| compound | symmetry | case | measured | theory | remark | heat of formation [eV per atom] |
|---|---|---|---|---|---|---|
| monoclinic IrNi6PtSi8 | Pm | - | - | optB88-vdW | doubtful: it includes the strain energy of another functional's geometry | -0.45 |
| Pb3Ge2Sn | P3m1 | - | - | PW91 | doubtful: it includes the strain energy of another functional's geometry | 0.20 |
| YScN2 | P4/mmm | - | - | WC | - | -2.14 |
| SrCaFeTaO6 | F-43m | - | - | SCAN | doubtful: it includes the strain energy of another functional's geometry | -2.93 |
| Ge2SbNbO6 | Amm2 | - | - | DFT-PBEsol | - | -1.57 |
| tetragonal B5PSm | P4mm | - | - | MACE-MPA-0 (machine-learned potential) | - | -0.34 |
| Re2Si | I4/mmm | - | - | SCAN | doubtful: it includes the strain energy of another functional's geometry | -0.23 |
| tetragonal Al2HfO6Sr | P4/mmm | - | - | DFT (LDA) | doubtful: it includes the strain energy of another functional's geometry | -3.30 |
| orthorhombic diantimony triselenide (Sb2Se3) | Pnma | - | formation enthalpy = -30.5 kcal/mol, or -0.265 eV/atom (298 K, high-temperature calorimetry) | r²SCAN+D3(BJ) | doubtful: it includes the strain energy of another functional's geometry | -0.28 |
| hexagonal C2PTa | P63mc | - | - | PBE+D3(BJ) | - | 0.33 |
| monoclinic Al8C3Ge3 | C2/m | - | - | DFT-PBEsol | - | 0.16 |
| trigonal BiGe2SbTe5 | P3m1 | - | - | r²SCAN+rVV10 | - | -0.12 |
| cubic O6Pb2SnZr | Fm-3m | - | - | MACE-MPA-0 (machine-learned potential) | - | -2.04 |
| Cr2SSe | P4mm | - | - | PBE+D3(BJ) | - | -0.40 |
| WSeTe | P-3m1 | P-3m1 order with 14% unlike pairs | - | MACE-MPA-0 (machine-learned potential) | doubtful: it includes the strain energy of another functional's geometry | -0.31 |
| cubic AuGa3 | Pm-3n | - | - | DFT-r2SCAN | - | 0.08 |
| monoclinic CoP2S6V | C2 | - | - | r²SCAN+rVV10 | doubtful: it includes the strain energy of another functional's geometry | -0.63 |
| trigonal CdMg4O6Zn | P-3m1 | - | - | DFT-PBE | - | -2.09 |
| Y3Sc4N7 | C2/m | C2/m order with 52% unlike pairs | - | DFT-PBE | - | -1.78 |
| TiZrSi2O8 | I-4m2 | - | - | SevenNet-0 (machine-learned potential) | - | -2.94 |
| orthorhombic As3CoPtTa | Pmc21 | - | - | DFT-PBE | - | -0.34 |
| orthorhombic CHf4N7Ti4 | Amm2 | - | - | BLYP | doubtful: it includes the strain energy of another functional's geometry | -1.59 |
| orthorhombic AgBrClIn | Amm2 | - | - | rev-vdW-DF2 | - | -0.67 |
| monoclinic AlInN6Sc4 | Cm | - | - | TPSS | doubtful: it includes the strain energy of another functional's geometry | -1.45 |